| Formula | Symmetry | System | Theory | Remark | Result |
|---|---|---|---|---|---|
| nitrogen substituting for oxygen in amorphous indium gallium zinc oxide (In:Ga:Zn = 4:2:3) | - | at an O site originally bonded to Ga at 1.82 Å, Zn at 1.97 Å, Zn at 2.02 Å, In at 2.26 Å, Fermi level at the conduction band minimum, against ½N2 and ½O2 | hybrid DFT (HSE06) | a learned potential made the glass; not checked against measurements, and a related check on crystals missed; a single hole may be bound too weakly; one site in one model | formation energy (charge 0) 5.14 eV |
| one Ru atom on free-standing monolayer 1H-MoS2 with one S vacancy in the top face, under 6% biaxial tensile strain | - | where it lands from below | r2SCAN+rVV10 | - | Bader charge of Ru 0.11 e; Hirshfeld moment of Ru 0.09 μB; net spin moment 0 μB; shortest Ru-S distance 2.28 Å; shortest Ru-Mo distance 2.43 Å |
| clean NiAl(110) surface | - | surface Ni atom (bonded to H, 6 Al and 4 Ni, and to Al of the adsorbate; 0.1 Å above the adsorbate-free surface's top heavy atom; one of 2 alike) beside intact adsorbed AlH3(NMe3), coverage 1.08 per nm² | r2SCAN on r2SCAN+rVV10 geometries | - | Bader charge of Ni (ground state) -1.53 e; Bader charge of Ni (with the core hole, counting its charge) -0.68 e |
| interstitial H in non-crystalline In-Zn oxide of metal ratio In:Zn = 1:5 | - | mean over sites | DD-PBE0 | a learned potential made the glass; not checked against measurements; some of its traps are shallow in r2SCAN, and may ionise in a larger cell | transition level below conduction band (+1/-1) -0.53 eV; transition level below conduction band (+1/-1, after any downhill hop at each charge) -0.53 eV |
| Ta | Im-3m, no. 229 | Si randomly substituted for Ta, 6.0 per 100 lattice sites | DFT-PBEsol | - | shortest distance from Si to the nearest Si 3.08 Å; shortest distance from Si to the nearest Ta 2.65 Å; shortest distance from Ta to the nearest Ta 2.71 Å |
| B4 AlN with 8.33% As occupancy of the anion site | - | stress-free, Al48N44As4 cell | hybrid DFT (HSE06) | - | longitudinal sound speed along c at open circuit 10.56 km/s |
| acetone adsorbed on amorphous Si2N2O with 1.7 NH2, 3.4 OH and 3.4 NH per nm² | - | coverage 0.85 per nm², intact | ωB97M-V//r2SCAN+rVV10 | not checked against measurements; one small patch, and a learned potential made the glass; the surface is metastable, as it has a lower form | adsorption energy (negative if bound) -1.08 eV |
| unsupported 8-cation-layer (110) slab cleaved from ferroelectric o-HfO2 (Pca21) | - | polar axis c, at -3% biaxial strain, bare | r2SCAN+rVV10 | the same calculation in HSE06 missed its lab check; it may have no barrier to the lower form; only metastable; the k-mesh can miss a band edge | ionisation energy (from the bulk band edge, mean of both faces) 6.25 eV |
| gas-phase ligand exchange Cu(iPr-amd) + Al(CH3)2Cl → CuCl + Al(iPr-amd)(CH3)2 | - | iPr-amd: N,N'-diisopropylacetamidinate | PBE0-D3(BJ)//ωB97X-D3(BJ) | not checked against measurements | reaction enthalpy at 298 K -96.7 kJ/mol |
| α-quartz GeO2 | - | O monovacancy adjacent to a Cl substitutional on O, in the lowest form on its migration path | DFT (r2SCAN) | a rival form or path lies close; not checked against measurements | relaxation volume (charge +1, Fermi level at the valence band top) 1.0 Å³; relaxation volume (charge +1, Fermi level at the conduction band bottom) 7.7 Å³ |
| CoI adsorbed on Al/Co-terminated CoAl(110) | - | - | rev-vdW-DF2 | the program warned about an electronic state | net Bader charge on the adsorbate -0.74 e; work function change on adsorption (one adsorbate per 0.91 nm²) -0.44 eV; highest harmonic wavenumber of the adsorbate 210 cm-1 |
| the reaction CH* + O* → OH* + C* on Pt(111) | - | - | rev-vdW-DF2 | - | C-H distance in the transition state (breaking bond) 1.33 Å; H-O distance in the transition state (forming bond) 1.34 Å; magnitude of the transition state's imaginary frequency (rigid slab) 1622 cm-1; net Bader charge on the adsorbate in the transition state -0.74 e; zero-point correction to the forward barrier -0.14 eV |
| the gas-phase reaction Mg(acac)2(NHMe2) → Mg(acac)2 + HNMe2 | - | acac: acetylacetonato | ωB97M-V//PBE0-D3(BJ) | not checked against measurements | bond dissociation enthalpy at 298 K 66.9 kJ/mol; Gibbs energy of reaction at 298 K and 1 bar 23 kJ/mol; Gibbs energy of reaction at 500 K and 1 bar -10 kJ/mol; Gibbs energy of reaction at 700 K and 1 bar -42 kJ/mol |
| gaseous ZrCl4(C2H4) | - | name: tetrachloro(ethylene)zirconium | binary-encounter-Bethe (BEB) theory on Hartree-Fock orbitals with an ωB97M-V threshold | not checked against measurements; Hartree-Fock's electronic state may differ from DFT's | peak total electron-impact ionization cross section 20.2 Å²; electron energy at the peak of the ionization cross section 74 eV |
| H-terminated Si(111) (one H per surface Si atom) | - | etch step (*Si)GeHCl2 + HF(g) + H2O(g) → *SiH + GeHCl2F(g) + H2O(g) (HF breaking the last Ge-Si back bond, with H2O as the proton's relay), 1.15 nm² cell | r2SCAN+rVV10 | - | lower bound on the transition state's imaginary frequency 280 cm-1 |
| second intermediate in the aqueous cleavage of the Si-O bond of Si(OH)2-O in the ring Si(OH)2O(SiH2O)4 (a cluster model of SiO2) by H3PO4 | - | 3 further explicit waters, etchant at 1 mol/L, associative path; at this point: adduct | ωB97M-V/SMD//B3LYP-D4 | - | Si-O Wiberg bond order (bond to the leaving group) 0.32; intrinsic atomic orbital charge on the central Si 1.88 e; intrinsic atomic orbital charge on the leaving O -0.84 e |
| adsorbed SiH4 on amorphous InGaZnO4 at an OH coverage of 6.9 groups per nm² | - | coverage 0.86 per nm², intact | r2SCAN+rVV10 in VASP | not checked against measurements; one small patch, and a learned potential made the glass; the surface is metastable, as it has a lower form | adsorption energy (negative if bound) -0.37 eV |
| formation of the CH2CFCH2⁺/H⁻ ion pair in electron collisions with free CH3CF=CH2 molecules | - | parent molecule: 2-fluoropropene | PBE0-D3(BJ)//ωB97X-D3(BJ) | not checked against measurements | thermochemical threshold energy at 0 K 11.64 eV |
| hexagonal La2O3 | P-3m1 | Si on La's site next to a vacancy of O, in its lowest form at each charge | hybrid DFT (HSE06) | not checked against measurements | transition level above valence band (+3/+2) 3.71 eV |
| zinc-blende Si0.5Ge0.5 | - | O in an interstitial position adjacent to H in an interstitial position, an ordered alloy, charge -1, Cs symmetry, local vibrational mode: the 3rd highest of 8, shared by the defect's O and H | PBEsol at r2SCAN's lattice | - | harmonic wavenumber (64-site cell, one k-point) 840 cm-1 |
| clean TiN(100) vs. amorphous Si3N4 (4.3 NH2/nm², 4.3 NH/nm²) | - | initial uptake of tricarbonyl(trimethylenemethane)ruthenium after the inhibitor trimethoxy(propyl)silane (100 Pa; a layer with a one-molecule gap in each cell wherever it stays), precursor at 10 Pa | transition-state theory on rev-vdW-DF2//r2SCAN+rVV10 (no better than guessing on published processes) | this method missed its lab check on sticking probabilities; first steps on ideal surfaces, not a film's selectivity; one patch of a glass that a learned potential made; the limits are for a further step that takes 1 s or no time; the slab has a lower form; this approach missed its lab check on selectivity | lower limit of log10 of the uptake rate on TiN(100) over that on Si3N4 (150 °C) 3.8; lower limit of log10 of the uptake rate on TiN(100) over that on Si3N4 (250 °C) 0.6; lower limit of log10 of the uptake rate on TiN(100) over that on Si3N4 (350 °C) -1.6; upper limit of log10 of the uptake rate on TiN(100) over that on Si3N4 (150 °C) 13.7; upper limit of log10 of the uptake rate on TiN(100) over that on Si3N4 (250 °C) 12.0; upper limit of log10 of the uptake rate on TiN(100) over that on Si3N4 (350 °C) 9.7 |
| surface reaction CH2NH(a) → CH2(a) + NH(a) on NiSi(010) terminated by both Ni and Si atoms (cell with b < a < c) | - | - | rev-vdW-DF2 | - | C-N distance in the transition state (breaking bond) 2.29 Å; magnitude of the transition state's imaginary frequency (rigid slab) 457 cm-1; net Bader charge on the adsorbate in the transition state -1.68 e; zero-point correction to the forward barrier -0.14 eV |
| interstitial H in amorphous In-Ga-Zn oxide (In:Ga:Zn = 2:3:1) | - | mean over sites, Fermi level at the conduction band minimum, against ½H2 | hybrid DFT (HSE06) | a learned potential made the glass; not checked against measurements | formation energy (charge +1) -0.66 eV; formation energy (charge -1, counting only the hydride at -1) 1.02 eV |
| the reaction TiI* + H* → Ti* + HI* on Al-terminated γ-TiAl(110) | - | - | RPBE//rev-vdW-DF2 | this method puts whole depositions too far uphill | reaction energy (each species adsorbed separately) 2.45 eV |